| compound | space group | case | method | remark | d_min(Ru–Ru) at peak stress (neighbor pairs of the unstrained lattice) [angstrom] | d_max(Ru–Ru) at peak stress over the neighbour pairs of the undeformed lattice [angstrom] |
|---|---|---|---|---|---|---|
| ruthenium metal (Ru) | Fm-3m | sheared along [11-2] on (111) with all other stress components relaxed to a constant 2 GPa hydrostatic tension, stress and strain in excess of their hydrostatic values | r2SCAN | past the first instability in r2SCAN | 2.63 | 2.98 |